Calculated properties

## Zr3Ni2Rh2As4 [Pm]
r2SCAN results
nearest-neighbour bond length d(Ni–As): 2.33 Å
nearest-neighbour bond length d(Rh–As): 2.45 Å
nearest-neighbour bond length d(Zr–As): 2.64 Å

## LaY2ScAs4 [P2/m]
HSE06 results
calculated Eg: 0.0 eV

## BaCa2WN4 [Pmn2_1]
r2SCAN results
enthalpy of formation: -1.2 eV atom⁻¹

## Li2ScInO4 [P2/m]
r2SCAN results
nearest-neighbour bond length d(Sc–O): 2.12 Å
nearest-neighbour bond length d(In–O): 2.17 Å
nearest-neighbour bond length d(Li–O): 2.20 Å